DFT results

Bromine at the tellurium position (3-fold site) in Sn2Te3 (R-3m) (1 in 21) was studied in optB88-vdW (remark: doubtful: it includes the strain energy of another functional's geometry), where its substitution energy E_sub equals -1.11 eV. Within AM05, aluminum at the tin position in MgPbS3Sn (P3m1) (1 in 4) (remark: doubtful: it includes the strain energy of another functional's geometry) is found to have a substitution energy E_sub of -0.07 eV. Within HSE06, Sn substituting for Al (site 2 of 3) in In2Al3P3As2 (Imm2) (1 in 15) (remark: doubtful: it includes the strain energy of another functional's geometry) is found to have a substitution energy E_sub of 2.43 eV. Bi substituting for Hf (site 2 of 2) in HfSnO4 (Pmmm) (1 in 4) was studied in WC (remark: doubtful: it includes the strain energy of another functional's geometry), where its substitution energy E_sub equals 8.50 eV. Within BEEF-vdW, hafnium at the niobium position in IrNb2Rh (P4/mmm) (1 in 16) is found to have a substitution energy E_sub of -0.61 eV. Manganese at the molybdenum position in Cr3Si-type Mo3Pt (1 in 24) was studied in MACE-MPA-0 (machine-learned potential), where its substitution energy E_sub equals 0.08 eV. Molybdenum at the chromium position in L12 CrNi3 (Pm-3m) (1 in 8) was studied in PBEsol, where its substitution energy E_sub equals -0.02 eV. Within optPBE-vdW, chlorine at the nitrogen position (next to 2 Hf, 2 Ta and 2 Zr) in HfN6Ta2Zr3 (Cm) (1 in 18) (remark: doubtful: it includes the strain energy of another functional's geometry) is found to have a substitution energy E_sub of 4.82 eV. Oxygen at the carbon position in CHf3N2Nb (I4mm) (1 in 5) was studied in HSE06 (remark: doubtful: it includes the strain energy of another functional's geometry), where its substitution energy E_sub equals -2.14 eV. Niobium at the cadmium position in wurtz-stannite Ag2CdS4Si (1 in 4) was studied in LDA (remark: doubtful: it includes the strain energy of another functional's geometry), where its substitution energy E_sub equals 1.67 eV. Sulfur at the oxygen position in antiperovskite GeOSr3 (Pnma) (1 in 8) was studied in PBEsol, where its substitution energy E_sub equals 2.36 eV. Within LDA, boron at the phosphorus position (8-fold site) in NiP2Zr (P4/nmm) (1 in 16) (remark: doubtful: it includes the strain energy of another functional's geometry) is found to have a substitution energy E_sub of 1.64 eV. Carbon at the nitrogen position in HfMoN (P3m1) (1 in 9) was studied in optB88-vdW (remark: doubtful: it includes the strain energy of another functional's geometry), where its substitution energy E_sub equals 0.98 eV. Arsenic at the polonium position in Ba2CdO6Po (Fm-3m) (1 in 4) was studied in HSE06 (remark: doubtful: it includes the strain energy of another functional's geometry), where its substitution energy E_sub equals -0.35 eV. Within PBEsol, Ni substituting for Pd in Ca2Pd2Cu (C2/m) (1 in 12) (remark: doubtful: it relaxed to a cell whose proportions differ from the given one's by over 8%) is found to have a substitution energy E_sub of 1.07 eV. Silicon at the tin position in Ba5In2Sn (Fmmm) (1 in 4) was studied in PBEsol, where its substitution energy E_sub equals 1.02 eV.